Calculated properties

monoclinic Ta3NbN4O4 (Cm) / PBEsol (remark: doubtful: it includes the strain energy of another functional's geometry) / alloy formation enthalpy from the C2/m parent compounds TaNO and NbNO: 3.936 meV atom⁻¹